Calculated properties

Crystal & Case & Theory & Remark & Result \\
\hline
clean Si(100)-p(2×2) asymmetric-dimer surface after addition of 13.5 F/nm² & one impact of a neutral 25 eV Ne atom, normal incidence, aimed 0.1 Å from the highest Si atom, on a line passing 1.30 Å from F 0.8 Å above the top and 1.50 Å from F 0.6 Å above the top, slab at 0 K, depth measured below the host's highest atom, negative above it & r²SCAN molecular dynamics & one trajectory, not a mean & depth of the projectile (at 34.4 fs) -1.67 Å; depth of the projectile (at 43.4 fs) -2.16 Å; depth of the projectile (at 52.3 fs) -2.66 Å; depth of the projectile (at 61.2 fs) -3.17 Å; depth of the projectile (at 70.1 fs) -3.67 Å \\
rearranged NH₂/NH-functionalized a-Si₃N₄ surface & one impact of a neutral 5 eV O atom, normal impact, in-plane distance from the aim point 1.12 Å for N (depth 4.2 Å) and 0.41 Å for Si (depth 5.2 Å), sample at 0 K, depths referenced to the topmost host atom, negative outward & r²SCAN molecular dynamics & one trajectory, not a mean; a learned potential made the glass & depth of the projectile (at 266.9 fs) 4.00 Å \\